* intermetallic HfPt$_8$ (space group I4/mmm): BLYP mean density of states in a window of roughly ±0.4 eV centred on E$_F$ 0.857 states/eV per atom
* Ta4GaC3 (space group P63/mmc): GGA-PBEsol mean density of states in a window of roughly ±0.4 eV centred on E$_F$ 0.294 states/eV per atom
* intermetallic BaAg$_6$In$_6$ (space group C2/m), neutral Ba antisite on the In site (site 1 of 3), 26-atom supercell: r²SCAN mean density of states in a window of roughly ±0.4 eV centred on E$_F$ 0.344 states/eV per atom
* intermetallic RhCu$_2$In (space group P4/mmm), Rh-site Ag, 1-in-8 replacement: optPBE-vdW mean density of states in a window of roughly ±0.4 eV centred on E$_F$ 0.299 states/eV per atom
* Y$_6$Sb$_2$AsTe$_3$ (space group P$\bar{1}$): HSE mean density of states in a window of roughly ±0.4 eV centred on E$_F$ 0.309 states/eV per atom
* yttrium boride (YB) (space group Cmcm), neutral H interstitial, 36-atom supercell: DFT-LDA mean density of states in a window of roughly ±0.4 eV centred on E$_F$ 0.661 states/eV per atom
* intermetallic ZrAuAl$_2$ (space group P4/mmm): v2-sregTM mean density of states in a window of roughly ±0.4 eV centred on E$_F$ 0.402 states/eV per atom
* MgZr4N5 (space group I4/m), H substituting for N (next to 2 Mg and 4 Zr), 1 in 15: r²SCAN mean density of states in a window of roughly ±0.4 eV centred on E$_F$ 0.240 states/eV per atom
* intermetallic Sc$_3$Pd$_2$Zn$_7$ (space group C2/m), neutral Sc vacancy (15-fold site), 36-atom supercell: HSEsol mean density of states in a window of roughly ±0.4 eV centred on E$_F$ 0.481 states/eV per atom
* strontium silver copper phosphide (Sr$_2$AgCu$_3$P$_4$) (space group P$\bar{4}$m2), neutral Ag interstitial, 30-atom supercell: r2SCAN+SOC mean density of states in a window of roughly ±0.4 eV centred on E$_F$ 0.309 states/eV per atom
* iridium silver bismuth oxide (IrAgBi$_2$O$_8$) (space group P2/m): HSE mean density of states in a window of roughly ±0.4 eV centred on E$_F$ 0.347 states/eV per atom
* orthorhombic ruthenium diboride, Ru-site Nb, 1-in-8 replacement: r2SCAN+SOC mean density of states in a window of roughly ±0.4 eV centred on E$_F$ 0.196 states/eV per atom
* tantalum tungsten molybdenum nitride (TaWMo$_2$N$_4$) (space group C2), neutral Ta antisite on the Mo site (site 2 of 2), 24-atom supercell: optB88-vdW mean density of states in a window of roughly ±0.4 eV centred on E$_F$ 0.488 states/eV per atom
* intermetallic Mn$_4$FeNi$_5$ (space group P2/m): r²SCAN (remark: doubtful: the cells may be in different spin or electronic states, so their differences needn't come from the stated change) mean density of states in a window of roughly ±0.4 eV centred on E$_F$ 1.034 states/eV per atom, spin polarization near the Fermi level -12.10 %
* magnesium lanthanum rhodium germanide (MgLa$_2$Rh$_3$Ge$_4$) (space group P$\bar{4}$m2): r²SCAN mean density of states in a window of roughly ±0.4 eV centred on E$_F$ 0.585 states/eV per atom
* ordered In$_{0.875}$Al$_{0.125}$ (space group Fm$\bar{3}$m), In-site Cd (next to 12 In), 1-in-28 replacement: BLYP (remark: doubtful) mean density of states in a window of roughly ±0.4 eV centred on E$_F$ 0.577 states/eV per atom
* ordered AgTe$_{0.5}$S$_{0.5}$ (space group Cmc2$_1$), neutral H interstitial, 32-atom supercell: DFT-LDA mean density of states in a window of roughly ±0.4 eV centred on E$_F$ 0.192 states/eV per atom
* V$_4$In$_2$CN (space group P$\bar{3}$m1), N-site O, 1-in-4 replacement: DFT-LDA mean density of states in a window of roughly ±0.4 eV centred on E$_F$ 0.821 states/eV per atom
* A15 elemental chromium, substitutional Cu (12-fold site), 1-in-32 replacement: HSE mean density of states in a window of roughly ±0.4 eV centred on E$_F$ 0.464 states/eV per atom
* vanadium cobalt nickel silicide (V$_2$CoNi$_2$Si$_4$) (space group P3m1): HSEsol mean density of states in a window of roughly ±0.4 eV centred on E$_F$ 0.304 states/eV per atom, spin polarization near the Fermi level -20.51 %, maximum spin magnetic moment on a single atom 1.043 Bohr magnetons
* palladium tin selenide (Pd$_5$SnSe) (space group P4/mmm): BEEF-vdW mean density of states in a window of roughly ±0.4 eV centred on E$_F$ 0.567 states/eV per atom
* nickel diantimonide (space group Pa$\bar{3}$): N12 mean density of states in a window of roughly ±0.4 eV centred on E$_F$ 0.415 states/eV per atom
* intermetallic HfCdGa$_2$ (space group C2/m): r²SCAN mean density of states in a window of roughly ±0.4 eV centred on E$_F$ 0.297 states/eV per atom
* tantalum disulphide (space group R$\bar{3}$m), Ta-site In, 25% In doping: HSE06+D3(BJ) mean density of states in a window of roughly ±0.4 eV centred on E$_F$ 0.252 states/eV per atom
* strontium magnesium yttrium sulfide (Sr$_3$MgY$_3$S$_8$) (space group R$\bar{3}$m), S-site N (6-fold site), 1-in-16 replacement: r²SCAN mean density of states in a window of roughly ±0.4 eV centred on E$_F$ 0.142 states/eV per atom
* wolfram, substitutional Na, 1-in-32 replacement: r2SCAN+SOC mean density of states in a window of roughly ±0.4 eV centred on E$_F$ 0.386 states/eV per atom
* Hf2Pd9Sn (space group P4/mmm), neutral Pd-on-Hf antisite, 24-atom cell: r2SCAN-L mean density of states in a window of roughly ±0.4 eV centred on E$_F$ 0.525 states/eV per atom
* intermetallic PdAu$_3$In$_2$ (space group C2/m): OFR2 mean density of states in a window of roughly ±0.4 eV centred on E$_F$ 0.305 states/eV per atom
* intermetallic Sc$_2$Ir (space group Fd$\bar{3}$m), Ir-site Co, 1-in-8 replacement: HSE mean density of states in a window of roughly ±0.4 eV centred on E$_F$ 0.659 states/eV per atom
* titanium zinc nitride (Ti$_2$ZnN) (space group P6$_3$/mmc), Ti-site Mo, 1-in-16 replacement: GGA-PBEsol mean density of states in a window of roughly ±0.4 eV centred on E$_F$ 0.536 states/eV per atom
* zinc molybdenum oxide (Zn$_2$Mo$_3$O$_8$) (space group P6$_3$mc), Zn-site W (4-fold site), 1-in-4 replacement: GGA-PBEsol (remark: doubtful: a label or description may not fit the structure that was computed) mean density of states in a window of roughly ±0.4 eV centred on E$_F$ 0.316 states/eV per atom
* magnesium yttrium sulfide (MgY$_8$S$_4$) (space group C2/m), neutral C interstitial, 26-atom supercell: HSE mean density of states in a window of roughly ±0.4 eV centred on E$_F$ 0.499 states/eV per atom